Computed values

Compound; Theory; Energy of mixing from Pt and Cu in the Fm-3m structure [meV/atom]
Cu3Au-type Cu3Pt; MACE-MPA-0 (machine-learned potential); -138.8